Relaxed structures from a DFT study of the reaction Ge2H6(g) → GeH3* + GeH3* (dissociative adsorption) at two neighbouring atoms of a step's edge (bare Si and bare Si) on otherwise H-covered Si(001)-2×1 with unrebonded SB steps

They can include metastable forms and reference structures, such as a clean host or a free molecule. Learned potentials proposed many of the starting structures, and made any amorphous part.

A slab (Ge2H104Si204, net moment 2 μB), relaxed in r2SCAN+rVV10 with the first 128 atoms held:
310
Lattice="15.3748 0 0 0 30.7495 0 0 0 27.5" pbc="T T F"
H 1.922 0.789 6
H 5.766 0.789 6
H 9.609 0.789 6
H 13.453 0.789 6
H 1.922 3.055 6
H 5.766 3.055 6
H 9.609 3.055 6
H 13.453 3.055 6
H 1.922 4.633 6
H 5.766 4.633 6
H 9.609 4.633 6
H 13.453 4.633 6
H 1.922 6.899 6
H 5.766 6.899 6
H 9.609 6.899 6
H 13.453 6.899 6
H 1.922 8.476 6
H 5.766 8.476 6
H 9.609 8.476 6
H 13.453 8.476 6
H 1.922 10.742 6
H 5.766 10.742 6
H 9.609 10.742 6
H 13.453 10.742 6
H 1.922 12.32 6
H 5.766 12.32 6
H 9.609 12.32 6
H 13.453 12.32 6
H 1.922 14.586 6
H 5.766 14.586 6
H 9.609 14.586 6
H 13.453 14.586 6
H 1.922 16.164 6
H 5.766 16.164 6
H 9.609 16.164 6
H 13.453 16.164 6
H 1.922 18.43 6
H 5.766 18.43 6
H 9.609 18.43 6
H 13.453 18.43 6
H 1.922 20.007 6
H 5.766 20.007 6
H 9.609 20.007 6
H 13.453 20.007 6
H 1.922 22.273 6
H 5.766 22.273 6
H 9.609 22.273 6
H 13.453 22.273 6
H 1.922 23.851 6
H 5.766 23.851 6
H 9.609 23.851 6
H 13.453 23.851 6
H 1.922 26.117 6
H 5.766 26.117 6
H 9.609 26.117 6
H 13.453 26.117 6
H 1.922 27.695 6
H 5.766 27.695 6
H 9.609 27.695 6
H 13.453 27.695 6
H 1.922 29.961 6
H 5.766 29.961 6
H 9.609 29.961 6
H 13.453 29.961 6
Si 1.922 1.922 6.968
Si 5.766 1.922 6.968
Si 9.609 1.922 6.968
Si 13.453 1.922 6.968
Si 1.922 5.766 6.968
Si 5.766 5.766 6.968
Si 9.609 5.766 6.968
Si 13.453 5.766 6.968
Si 1.922 9.609 6.968
Si 5.766 9.609 6.968
Si 9.609 9.609 6.968
Si 13.453 9.609 6.968
Si 1.922 13.453 6.968
Si 5.766 13.453 6.968
Si 9.609 13.453 6.968
Si 13.453 13.453 6.968
Si 1.922 17.297 6.968
Si 5.766 17.297 6.968
Si 9.609 17.297 6.968
Si 13.453 17.297 6.968
Si 1.922 21.14 6.968
Si 5.766 21.14 6.968
Si 9.609 21.14 6.968
Si 13.453 21.14 6.968
Si 1.922 24.984 6.968
Si 5.766 24.984 6.968
Si 9.609 24.984 6.968
Si 13.453 24.984 6.968
Si 1.922 28.828 6.968
Si 5.766 28.828 6.968
Si 9.609 28.828 6.968
Si 13.453 28.828 6.968
Si 0 1.922 8.327
Si 3.844 1.922 8.327
Si 7.687 1.922 8.327
Si 11.531 1.922 8.327
Si 0 5.766 8.327
Si 3.844 5.766 8.327
Si 7.687 5.766 8.327
Si 11.531 5.766 8.327
Si 0 9.609 8.327
Si 3.844 9.609 8.327
Si 7.687 9.609 8.327
Si 11.531 9.609 8.327
Si 0 13.453 8.327
Si 3.844 13.453 8.327
Si 7.687 13.453 8.327
Si 11.531 13.453 8.327
Si 0 17.297 8.327
Si 3.844 17.297 8.327
Si 7.687 17.297 8.327
Si 11.531 17.297 8.327
Si 0 21.14 8.327
Si 3.844 21.14 8.327
Si 7.687 21.14 8.327
Si 11.531 21.14 8.327
Si 0 24.984 8.327
Si 3.844 24.984 8.327
Si 7.687 24.984 8.327
Si 11.531 24.984 8.327
Si 0 28.828 8.327
Si 3.844 28.828 8.327
Si 7.687 28.828 8.327
Si 11.531 28.828 8.327
Si 0 0.002 9.624
Si 3.844 0.002 9.624
Si 7.688 0.001 9.624
Si 11.531 0.002 9.624
Si 0.001 7.686 9.624
Si 3.845 7.686 9.625
Si 7.688 7.686 9.626
Si 11.532 7.686 9.624
Si 0.001 3.844 9.745
Si 3.842 3.843 9.744
Si 7.689 3.843 9.745
Si 11.532 3.843 9.744
Si 3.862 11.513 9.717
Si 7.67 11.514 9.717
Si 11.546 11.513 9.716
Si 15.358 11.514 9.715
Si 3.861 15.373 9.683
Si 7.662 15.37 9.687
Si 11.555 15.372 9.684
Si 15.355 15.372 9.684
Si 3.878 19.218 9.683
Si 7.653 19.217 9.684
Si 11.564 19.218 9.683
Si 15.34 19.218 9.683
Si 3.864 23.065 9.686
Si 7.667 23.065 9.686
Si 11.551 23.065 9.686
Si 15.355 23.065 9.686
Si 3.861 26.923 9.714
Si 7.67 26.923 9.714
Si 11.548 26.923 9.714
Si 15.358 26.923 9.714
Si 1.922 0.021 10.932
Si 5.766 0.005 10.932
Si 9.609 0.019 10.932
Si 13.453 0.006 10.932
Si 1.923 7.667 10.932
Si 5.766 7.68 10.936
Si 9.611 7.664 10.932
Si 13.454 7.68 10.932
Si 1.92 15.332 10.991
Si 9.61 15.33 10.985
Si 1.922 19.219 10.954
Si 9.609 19.215 10.957
Si 1.922 23.109 10.995
Si 9.609 23.109 10.994
Si 5.764 3.84 11.148
Si 1.922 11.445 11.054
Si 9.608 11.439 11.056
Si 5.767 11.512 11.146
Si 13.452 11.515 11.14
Si 5.76 15.384 11.102
Si 13.454 15.387 11.099
Si 5.765 19.216 11.127
Si 13.452 19.217 11.126
Si 5.765 23.051 11.1
Si 13.453 23.051 11.1
Si 5.765 26.919 11.14
Si 13.453 26.919 11.14
Si 1.922 26.994 11.052
Si 9.609 26.993 11.051
Si 1.922 3.843 11.153
Si 9.612 3.84 11.151
Si 13.453 3.843 11.151
Si 1.919 13.39 12.329
Si 9.614 13.379 12.336
Si 1.921 17.287 12.269
Si 9.608 17.279 12.271
Si 9.609 21.15 12.268
Si 1.922 21.151 12.268
Si 1.922 25.055 12.334
Si 9.61 25.054 12.333
Si 1.922 1.831 12.416
Si 5.765 1.824 12.411
Si 9.61 1.829 12.416
Si 13.453 1.825 12.411
Si 1.922 5.856 12.415
Si 5.763 5.856 12.408
Si 9.615 5.851 12.412
Si 13.454 5.861 12.411
Si 1.923 9.488 12.4
Si 5.767 9.499 12.418
Si 9.614 9.484 12.403
Si 13.455 9.5 12.407
Si 1.922 28.949 12.399
Si 5.766 28.934 12.408
Si 9.609 28.948 12.399
Si 13.453 28.934 12.407
Si 5.754 13.472 12.505
Si 13.456 13.475 12.499
Si 5.765 17.291 12.526
Si 13.451 17.292 12.525
Si 5.765 21.142 12.522
Si 13.453 21.142 12.522
Si 5.766 24.956 12.496
Si 13.453 24.956 12.495
Si -0.001 1.21 13.629
Si 3.845 1.21 13.628
Si 7.687 1.21 13.628
Si 11.532 1.209 13.628
Si 0 6.476 13.629
Si 3.844 6.473 13.629
Si 7.689 6.461 13.62
Si 11.534 6.476 13.63
Si 0.002 8.888 13.624
Si 3.842 8.885 13.629
Si 7.693 8.869 13.619
Si 11.535 8.889 13.627
Si 0.001 29.548 13.624
Si 3.843 29.548 13.624
Si 7.688 29.548 13.623
Si 11.531 29.547 13.624
Si 11.461 13.533 13.74
Si 7.76 13.551 13.724
Si 0.073 13.481 13.77
Si 3.759 13.479 13.776
Si 0.11 17.298 13.762
Si 3.731 17.296 13.764
Si 7.798 17.305 13.764
Si 11.419 17.299 13.765
Si 0.111 21.14 13.761
Si 3.733 21.139 13.761
Si 7.798 21.147 13.76
Si 11.42 21.142 13.76
Si 0.071 24.957 13.768
Si 3.773 24.957 13.768
Si 7.759 24.962 13.767
Si 11.46 24.959 13.767
H 0.096 12.262 14.638
H 3.706 12.257 14.638
H 0.087 26.174 14.64
H 3.757 26.174 14.64
H 7.775 26.182 14.634
H 11.444 26.177 14.637
H 3.848 1.738 15.025
H 7.684 1.738 15.024
H 11.534 1.738 15.025
H 15.372 1.738 15.025
H 3.847 5.943 15.025
H 7.687 5.937 15.018
H 11.535 5.946 15.025
H 15.373 5.948 15.025
H 0.008 9.418 15.019
H 3.828 9.412 15.026
H 7.709 9.352 15.03
H 11.531 9.421 15.022
Si 0.713 15.389 15
Si 3.124 15.389 15.003
Si 8.405 15.397 15.009
Si 10.809 15.389 15.013
Si 0.717 19.219 14.98
Si 3.125 19.218 14.98
Si 8.405 19.229 14.979
Si 10.811 19.223 14.981
Si 0.716 23.05 14.996
Si 3.127 23.049 14.996
Si 8.404 23.056 14.996
Si 10.815 23.053 14.996
H 0.008 29.018 15.019
H 3.836 29.018 15.019
H 7.695 29.018 15.019
H 11.523 29.018 15.019
H 5.979 11.216 15.335
H 9.495 11.348 15.334
H 0.172 15.407 16.391
H 3.66 15.408 16.395
H 7.853 15.41 16.395
H 11.355 15.416 16.401
H 0.18 19.22 16.373
H 3.661 19.219 16.373
H 7.867 19.227 16.372
H 11.349 19.223 16.374
H 0.18 23.032 16.389
H 3.663 23.031 16.389
H 7.867 23.035 16.389
H 11.351 23.033 16.388
Ge 6.513 11.742 16.663
Ge 8.923 11.705 16.702
H 5.989 13.163 16.855
H 9.47 13.078 17.091
H 9.432 10.683 17.717
H 5.956 10.865 17.784

A slab (Ge2H104Si204), relaxed in r2SCAN+rVV10 with the first 128 atoms held:
310
Lattice="15.3748 0 0 0 30.7495 0 0 0 27.5" pbc="T T F"
H 1.922 0.789 6
H 5.766 0.789 6
H 9.609 0.789 6
H 13.453 0.789 6
H 1.922 3.055 6
H 5.766 3.055 6
H 9.609 3.055 6
H 13.453 3.055 6
H 1.922 4.633 6
H 5.766 4.633 6
H 9.609 4.633 6
H 13.453 4.633 6
H 1.922 6.899 6
H 5.766 6.899 6
H 9.609 6.899 6
H 13.453 6.899 6
H 1.922 8.476 6
H 5.766 8.476 6
H 9.609 8.476 6
H 13.453 8.476 6
H 1.922 10.742 6
H 5.766 10.742 6
H 9.609 10.742 6
H 13.453 10.742 6
H 1.922 12.32 6
H 5.766 12.32 6
H 9.609 12.32 6
H 13.453 12.32 6
H 1.922 14.586 6
H 5.766 14.586 6
H 9.609 14.586 6
H 13.453 14.586 6
H 1.922 16.164 6
H 5.766 16.164 6
H 9.609 16.164 6
H 13.453 16.164 6
H 1.922 18.43 6
H 5.766 18.43 6
H 9.609 18.43 6
H 13.453 18.43 6
H 1.922 20.007 6
H 5.766 20.007 6
H 9.609 20.007 6
H 13.453 20.007 6
H 1.922 22.273 6
H 5.766 22.273 6
H 9.609 22.273 6
H 13.453 22.273 6
H 1.922 23.851 6
H 5.766 23.851 6
H 9.609 23.851 6
H 13.453 23.851 6
H 1.922 26.117 6
H 5.766 26.117 6
H 9.609 26.117 6
H 13.453 26.117 6
H 1.922 27.695 6
H 5.766 27.695 6
H 9.609 27.695 6
H 13.453 27.695 6
H 1.922 29.961 6
H 5.766 29.961 6
H 9.609 29.961 6
H 13.453 29.961 6
Si 1.922 1.922 6.968
Si 5.766 1.922 6.968
Si 9.609 1.922 6.968
Si 13.453 1.922 6.968
Si 1.922 5.766 6.968
Si 5.766 5.766 6.968
Si 9.609 5.766 6.968
Si 13.453 5.766 6.968
Si 1.922 9.609 6.968
Si 5.766 9.609 6.968
Si 9.609 9.609 6.968
Si 13.453 9.609 6.968
Si 1.922 13.453 6.968
Si 5.766 13.453 6.968
Si 9.609 13.453 6.968
Si 13.453 13.453 6.968
Si 1.922 17.297 6.968
Si 5.766 17.297 6.968
Si 9.609 17.297 6.968
Si 13.453 17.297 6.968
Si 1.922 21.14 6.968
Si 5.766 21.14 6.968
Si 9.609 21.14 6.968
Si 13.453 21.14 6.968
Si 1.922 24.984 6.968
Si 5.766 24.984 6.968
Si 9.609 24.984 6.968
Si 13.453 24.984 6.968
Si 1.922 28.828 6.968
Si 5.766 28.828 6.968
Si 9.609 28.828 6.968
Si 13.453 28.828 6.968
Si 0 1.922 8.327
Si 3.844 1.922 8.327
Si 7.687 1.922 8.327
Si 11.531 1.922 8.327
Si 0 5.766 8.327
Si 3.844 5.766 8.327
Si 7.687 5.766 8.327
Si 11.531 5.766 8.327
Si 0 9.609 8.327
Si 3.844 9.609 8.327
Si 7.687 9.609 8.327
Si 11.531 9.609 8.327
Si 0 13.453 8.327
Si 3.844 13.453 8.327
Si 7.687 13.453 8.327
Si 11.531 13.453 8.327
Si 0 17.297 8.327
Si 3.844 17.297 8.327
Si 7.687 17.297 8.327
Si 11.531 17.297 8.327
Si 0 21.14 8.327
Si 3.844 21.14 8.327
Si 7.687 21.14 8.327
Si 11.531 21.14 8.327
Si 0 24.984 8.327
Si 3.844 24.984 8.327
Si 7.687 24.984 8.327
Si 11.531 24.984 8.327
Si 0 28.828 8.327
Si 3.844 28.828 8.327
Si 7.687 28.828 8.327
Si 11.531 28.828 8.327
Si 0 0.001 9.624
Si 3.843 0.001 9.624
Si 7.687 0.001 9.624
Si 11.531 0.001 9.624
Si 0 7.686 9.625
Si 3.843 7.686 9.624
Si 7.682 7.684 9.62
Si 11.536 7.684 9.62
Si 0.004 3.841 9.741
Si 3.839 3.841 9.741
Si 7.684 3.84 9.739
Si 11.534 3.84 9.739
Si 3.866 11.513 9.722
Si 7.673 11.514 9.724
Si 11.545 11.514 9.724
Si 15.352 11.513 9.722
Si 3.864 15.375 9.682
Si 7.682 15.365 9.701
Si 11.537 15.365 9.701
Si 15.356 15.375 9.682
Si 3.876 19.221 9.68
Si 7.65 19.221 9.678
Si 11.568 19.221 9.678
Si 15.343 19.221 9.68
Si 3.863 23.066 9.685
Si 7.666 23.067 9.684
Si 11.552 23.066 9.685
Si 15.355 23.066 9.685
Si 3.86 26.924 9.713
Si 7.67 26.924 9.713
Si 11.549 26.924 9.713
Si 15.358 26.924 9.713
Si 1.922 0.021 10.932
Si 5.765 0.004 10.932
Si 9.609 0.013 10.931
Si 13.453 0.005 10.932
Si 9.609 7.639 10.913
Si 1.922 7.668 10.933
Si 5.763 7.68 10.934
Si 13.454 7.681 10.935
Si 9.609 19.223 10.94
Si 1.922 15.334 10.99
Si 1.922 19.222 10.953
Si 1.922 23.112 10.994
Si 9.609 23.112 10.989
Si 9.609 26.995 11.048
Si 5.76 3.834 11.142
Si 9.609 3.819 11.134
Si 13.458 3.835 11.142
Si 1.922 11.444 11.056
Si 9.609 11.425 11.075
Si 9.61 15.281 11.054
Si 5.765 15.398 11.091
Si 13.455 15.4 11.09
Si 5.762 19.23 11.12
Si 13.457 19.23 11.12
Si 5.764 23.058 11.097
Si 13.454 23.058 11.097
Si 5.765 26.922 11.138
Si 13.454 26.922 11.138
Si 1.922 26.995 11.051
Si 1.922 3.842 11.152
Si 5.772 11.521 11.158
Si 13.446 11.521 11.158
Si 1.922 13.391 12.328
Si 1.922 17.291 12.267
Si 9.61 17.296 12.255
Si 1.922 21.154 12.267
Si 9.609 21.156 12.262
Si 1.922 25.057 12.333
Si 9.609 25.058 12.328
Si 1.922 1.831 12.416
Si 5.765 1.822 12.41
Si 9.609 1.822 12.413
Si 13.454 1.823 12.41
Si 5.756 5.847 12.396
Si 9.609 5.82 12.386
Si 13.462 5.848 12.398
Si 1.922 5.854 12.414
Si 9.608 9.446 12.384
Si 1.922 9.486 12.404
Si 5.772 9.494 12.424
Si 13.445 9.495 12.425
Si 9.61 13.31 12.445
Si 1.922 28.949 12.399
Si 5.765 28.934 12.407
Si 9.609 28.945 12.4
Si 13.453 28.935 12.407
Si 5.766 13.507 12.495
Si 13.453 13.509 12.493
Si 5.761 17.311 12.513
Si 13.458 17.311 12.513
Si 5.764 21.153 12.519
Si 13.454 21.153 12.52
Si 5.764 24.962 12.494
Si 13.454 24.962 12.494
Si 0 1.209 13.629
Si 3.844 1.209 13.629
Si 7.686 1.209 13.627
Si 11.532 1.209 13.627
Si 7.689 6.421 13.6
Si 11.528 6.423 13.601
Si -0.002 6.47 13.628
Si 3.845 6.47 13.627
Si 7.701 8.818 13.605
Si 11.516 8.821 13.607
Si 0 8.882 13.63
Si 3.843 8.882 13.63
Si 0.001 29.548 13.624
Si 3.843 29.548 13.624
Si 7.687 29.547 13.623
Si 11.531 29.547 13.623
Si 7.797 17.364 13.738
Si 11.423 17.363 13.739
Si 0.074 13.495 13.764
Si 3.769 13.494 13.764
Si 7.719 13.526 13.833
Si 11.502 13.526 13.833
Si 0.111 17.306 13.76
Si 3.733 17.306 13.76
Si 0.111 21.147 13.761
Si 3.733 21.147 13.76
Si 7.798 21.173 13.755
Si 11.42 21.173 13.755
Si 0.071 24.963 13.768
Si 3.773 24.963 13.768
Si 7.758 24.98 13.763
Si 11.46 24.979 13.763
H 0.096 12.275 14.631
H 3.747 12.274 14.632
H 0.089 26.181 14.637
H 3.755 26.181 14.637
H 7.777 26.207 14.619
H 11.442 26.207 14.619
H 3.848 1.738 15.025
H 7.686 1.738 15.023
H 11.533 1.739 15.023
H 15.371 1.739 15.025
H 3.849 5.936 15.022
H 7.691 5.898 14.998
H 11.526 5.899 14.999
H 15.369 5.936 15.022
H 7.759 9.269 15.021
H 11.454 9.276 15.022
H 0.014 9.407 15.028
H 3.83 9.407 15.027
Si 0.716 15.398 14.997
Si 3.128 15.398 14.997
Si 8.406 15.475 14.965
Si 10.812 15.474 14.966
Si 0.718 19.226 14.978
Si 3.126 19.226 14.978
Si 8.406 19.264 14.976
Si 10.812 19.264 14.976
Si 0.716 23.056 14.996
Si 3.127 23.056 14.996
Si 8.404 23.079 14.994
Si 10.814 23.079 14.994
H 0.008 29.018 15.019
H 3.835 29.017 15.019
H 7.694 29.019 15.019
H 11.524 29.018 15.019
H 6.136 11.069 15.311
H 13.094 11.054 15.277
Ge 7.215 12.087 15.669
Ge 12.051 12.098 15.664
H 8.415 11.368 16.272
H 10.867 11.415 16.338
H 0.177 15.412 16.389
H 3.667 15.413 16.389
H 7.886 15.488 16.365
H 11.331 15.486 16.366
H 0.181 19.225 16.371
H 3.663 19.225 16.371
H 7.863 19.245 16.366
H 11.355 19.246 16.366
H 0.18 23.036 16.389
H 3.664 23.036 16.389
H 7.866 23.05 16.385
H 11.353 23.05 16.385
H 6.627 13.016 16.734
H 12.708 13.038 16.68

A slab (Ge2H104Si204), relaxed in r2SCAN+rVV10 with the first 128 atoms held:
310
Lattice="15.3748 0 0 0 30.7495 0 0 0 27.5" pbc="T T F"
H 1.922 0.789 6
H 5.766 0.789 6
H 9.609 0.789 6
H 13.453 0.789 6
H 1.922 3.055 6
H 5.766 3.055 6
H 9.609 3.055 6
H 13.453 3.055 6
H 1.922 4.633 6
H 5.766 4.633 6
H 9.609 4.633 6
H 13.453 4.633 6
H 1.922 6.899 6
H 5.766 6.899 6
H 9.609 6.899 6
H 13.453 6.899 6
H 1.922 8.476 6
H 5.766 8.476 6
H 9.609 8.476 6
H 13.453 8.476 6
H 1.922 10.742 6
H 5.766 10.742 6
H 9.609 10.742 6
H 13.453 10.742 6
H 1.922 12.32 6
H 5.766 12.32 6
H 9.609 12.32 6
H 13.453 12.32 6
H 1.922 14.586 6
H 5.766 14.586 6
H 9.609 14.586 6
H 13.453 14.586 6
H 1.922 16.164 6
H 5.766 16.164 6
H 9.609 16.164 6
H 13.453 16.164 6
H 1.922 18.43 6
H 5.766 18.43 6
H 9.609 18.43 6
H 13.453 18.43 6
H 1.922 20.007 6
H 5.766 20.007 6
H 9.609 20.007 6
H 13.453 20.007 6
H 1.922 22.273 6
H 5.766 22.273 6
H 9.609 22.273 6
H 13.453 22.273 6
H 1.922 23.851 6
H 5.766 23.851 6
H 9.609 23.851 6
H 13.453 23.851 6
H 1.922 26.117 6
H 5.766 26.117 6
H 9.609 26.117 6
H 13.453 26.117 6
H 1.922 27.695 6
H 5.766 27.695 6
H 9.609 27.695 6
H 13.453 27.695 6
H 1.922 29.961 6
H 5.766 29.961 6
H 9.609 29.961 6
H 13.453 29.961 6
Si 1.922 1.922 6.968
Si 5.766 1.922 6.968
Si 9.609 1.922 6.968
Si 13.453 1.922 6.968
Si 1.922 5.766 6.968
Si 5.766 5.766 6.968
Si 9.609 5.766 6.968
Si 13.453 5.766 6.968
Si 1.922 9.609 6.968
Si 5.766 9.609 6.968
Si 9.609 9.609 6.968
Si 13.453 9.609 6.968
Si 1.922 13.453 6.968
Si 5.766 13.453 6.968
Si 9.609 13.453 6.968
Si 13.453 13.453 6.968
Si 1.922 17.297 6.968
Si 5.766 17.297 6.968
Si 9.609 17.297 6.968
Si 13.453 17.297 6.968
Si 1.922 21.14 6.968
Si 5.766 21.14 6.968
Si 9.609 21.14 6.968
Si 13.453 21.14 6.968
Si 1.922 24.984 6.968
Si 5.766 24.984 6.968
Si 9.609 24.984 6.968
Si 13.453 24.984 6.968
Si 1.922 28.828 6.968
Si 5.766 28.828 6.968
Si 9.609 28.828 6.968
Si 13.453 28.828 6.968
Si 0 1.922 8.327
Si 3.844 1.922 8.327
Si 7.687 1.922 8.327
Si 11.531 1.922 8.327
Si 0 5.766 8.327
Si 3.844 5.766 8.327
Si 7.687 5.766 8.327
Si 11.531 5.766 8.327
Si 0 9.609 8.327
Si 3.844 9.609 8.327
Si 7.687 9.609 8.327
Si 11.531 9.609 8.327
Si 0 13.453 8.327
Si 3.844 13.453 8.327
Si 7.687 13.453 8.327
Si 11.531 13.453 8.327
Si 0 17.297 8.327
Si 3.844 17.297 8.327
Si 7.687 17.297 8.327
Si 11.531 17.297 8.327
Si 0 21.14 8.327
Si 3.844 21.14 8.327
Si 7.687 21.14 8.327
Si 11.531 21.14 8.327
Si 0 24.984 8.327
Si 3.844 24.984 8.327
Si 7.687 24.984 8.327
Si 11.531 24.984 8.327
Si 0 28.828 8.327
Si 3.844 28.828 8.327
Si 7.687 28.828 8.327
Si 11.531 28.828 8.327
Si 0 0.002 9.624
Si 3.844 0.002 9.624
Si 7.688 0.001 9.624
Si 11.531 0.001 9.624
Si 0.002 7.686 9.624
Si 3.846 7.687 9.626
Si 7.693 7.686 9.625
Si 11.539 7.685 9.621
Si 0.002 3.843 9.744
Si 3.842 3.843 9.744
Si 7.69 3.843 9.744
Si 11.534 3.842 9.742
Si 3.853 11.512 9.714
Si 7.681 11.517 9.715
Si 11.555 11.511 9.718
Si 15.344 11.516 9.72
Si 3.845 15.373 9.68
Si 7.673 15.37 9.686
Si 11.552 15.368 9.695
Si 15.335 15.37 9.69
Si 3.876 19.219 9.682
Si 7.655 19.218 9.683
Si 11.57 19.22 9.679
Si 15.34 19.219 9.68
Si 3.864 23.065 9.687
Si 7.669 23.065 9.687
Si 11.552 23.065 9.686
Si 15.355 23.065 9.686
Si 3.861 26.923 9.714
Si 7.671 26.923 9.715
Si 11.549 26.923 9.714
Si 15.358 26.923 9.714
Si 1.922 0.02 10.932
Si 5.766 0.005 10.932
Si 9.61 0.019 10.932
Si 13.453 0.006 10.932
Si 1.924 7.667 10.933
Si 5.77 7.68 10.933
Si 9.619 7.665 10.928
Si 13.457 7.685 10.936
Si 9.615 19.219 10.948
Si 1.906 15.328 10.992
Si 9.604 15.311 11.011
Si 1.92 19.218 10.953
Si 1.922 23.109 10.994
Si 9.611 23.108 10.995
Si 5.765 3.839 11.147
Si 9.614 3.837 11.147
Si 1.914 11.446 11.052
Si 5.769 11.504 11.127
Si 9.614 11.457 11.058
Si 5.756 15.41 11.074
Si 13.443 15.354 11.124
Si 5.765 19.222 11.123
Si 13.455 19.215 11.124
Si 5.767 23.051 11.1
Si 13.454 23.05 11.1
Si 5.766 26.918 11.14
Si 13.453 26.918 11.14
Si 1.922 26.993 11.052
Si 9.61 26.993 11.052
Si 1.923 3.843 11.153
Si 13.456 3.842 11.15
Si 13.448 11.545 11.163
Si 1.887 13.385 12.334
Si 1.916 17.286 12.267
Si 9.629 17.287 12.259
Si 1.922 21.15 12.267
Si 9.614 21.148 12.267
Si 1.922 25.054 12.334
Si 9.611 25.054 12.334
Si 1.922 1.831 12.416
Si 5.766 1.824 12.411
Si 9.611 1.829 12.415
Si 13.454 1.825 12.411
Si 9.624 5.848 12.405
Si 1.923 5.856 12.416
Si 5.765 5.856 12.406
Si 13.458 5.86 12.408
Si 1.921 9.49 12.4
Si 5.773 9.499 12.419
Si 9.635 9.491 12.391
Si 13.456 9.512 12.405
Si 9.769 13.364 12.388
Si 5.706 13.487 12.446
Si 1.922 28.949 12.399
Si 5.766 28.934 12.408
Si 9.61 28.948 12.399
Si 13.454 28.934 12.407
Si 5.762 17.299 12.523
Si 13.446 17.288 12.512
Si 5.767 21.143 12.524
Si 13.453 21.14 12.519
Si 5.767 24.955 12.497
Si 13.454 24.955 12.495
Si 13.337 13.476 12.568
Si 0 1.21 13.628
Si 3.845 1.209 13.628
Si 7.688 1.21 13.627
Si 11.533 1.209 13.628
Si 0.001 6.478 13.628
Si 3.847 6.473 13.628
Si 7.698 6.45 13.611
Si 11.539 6.473 13.627
Si -0.001 8.89 13.624
Si 3.843 8.885 13.624
Si 7.717 8.854 13.594
Si 11.545 8.886 13.627
Si 7.769 13.698 13.557
Si 0.001 29.548 13.623
Si 3.844 29.548 13.623
Si 7.688 29.548 13.623
Si 11.531 29.547 13.623
Si 7.81 17.328 13.738
Si 0.02 13.476 13.757
Si 3.742 13.49 13.767
Si 0.102 17.297 13.756
Si 3.727 17.298 13.761
Si 11.428 17.267 13.767
Si 0.11 21.138 13.759
Si 3.733 21.139 13.761
Si 7.802 21.144 13.759
Si 11.423 21.132 13.762
Si 0.071 24.957 13.768
Si 3.773 24.956 13.769
Si 7.76 24.959 13.769
Si 11.462 24.955 13.768
Si 11.453 13.167 14.016
H 7.769 12.278 14.488
H 0.086 12.27 14.644
H 3.759 12.263 14.627
H 0.088 26.174 14.64
H 3.757 26.173 14.641
H 7.777 26.177 14.638
H 11.445 26.172 14.64
Si 10.885 15.289 14.932
H 3.848 1.738 15.025
H 7.685 1.739 15.024
H 11.534 1.738 15.024
H 15.372 1.738 15.025
H 0 5.948 15.025
H 3.853 5.948 15.026
H 7.695 5.942 15.016
H 11.535 5.934 15.02
H 7.758 9.337 15.008
H 0.013 9.416 15.021
H 3.838 9.414 15.022
H 11.533 9.401 15.026
Si 0.694 15.378 14.985
Si 3.107 15.395 14.999
Si 8.481 15.438 14.97
Si 0.714 19.215 14.976
Si 3.121 19.219 14.979
Si 8.42 19.23 14.98
Si 10.827 19.201 14.972
Si 0.716 23.048 14.994
Si 3.127 23.049 14.996
Si 10.819 23.045 14.993
Si 8.408 23.052 14.995
H 0.009 29.018 15.019
H 3.836 29.019 15.019
H 7.696 29.02 15.019
H 11.524 29.018 15.019
H 6.125 10.941 15.673
Ge 7.112 12.057 15.989
H 6.353 13.337 16.309
H 7.856 15.37 16.325
H 0.171 15.41 16.384
H 3.652 15.399 16.39
H 11.309 15.441 16.361
H 0.18 19.219 16.37
H 3.66 19.216 16.371
H 7.871 19.214 16.369
H 11.354 19.217 16.369
H 0.18 23.031 16.388
H 3.663 23.031 16.389
H 7.871 23.031 16.388
H 11.353 23.031 16.387
H 9.913 10.572 16.518
Ge 9.097 11.598 17.275
H 9.833 12.915 17.44
H 8.632 11.06 18.624
